{"compound": "P63mc 4H-SiC with 6.25% Mg occupancy of the Si sublattice (3.0×10²¹ cm⁻³)", "system": "periodic supercell, dopant charge state q = 0, k site next to 4 C, undoped r2SCAN cell parameters, site point group 3m, SOC not included", "method": "TASK on r2SCAN geometries", "remark": "not checked against measurements; another form is close in energy, and other methods may prefer it; the valence band edge is ill-defined", "calculated first moment of the lowest minority-spin in-gap impurity band above the VBM [eV]": 0.68, "calculated minimum energy of the lowest spin-minority impurity band in the band gap, measured from the valence band maximum [eV]": 0.28, "calculated lowest minority-spin in-gap IB top above the VBM [eV]": 1.56, "occupation of the lowest in-gap minority-spin impurity band [%]": 1.0, "Mg contribution to the lowest impurity band within the band gap, minority-spin channel [%]": 8, "weight of the lowest minority-spin in-gap impurity band on the atoms neighboring Mg [%]": 62}
{"compound": "HfS2 (P-3m1) with 1.04% As substitution for S (3.1×10²⁰ cm⁻³)", "system": "layered bulk, neutral dopants in a periodic supercell, undoped r2SCAN+rVV10 lattice parameters, without SOC", "method": "r2SCAN on r2SCAN+rVV10 geometries", "remark": "not checked against measurements; the valence band edge is ill-defined", "calculated first moment of the lowest minority-spin in-gap impurity band above the VBM [eV]": 0.13, "calculated minimum energy of the lowest spin-minority impurity band in the band gap, measured from the valence band maximum [eV]": 0.01, "calculated lowest minority-spin in-gap IB top above the VBM [eV]": 0.25, "occupation of the lowest in-gap minority-spin impurity band [%]": 100, "As contribution to the lowest impurity band within the band gap, minority-spin channel [%]": 26, "weight of the lowest minority-spin in-gap impurity band on the atoms neighboring As [%]": 16}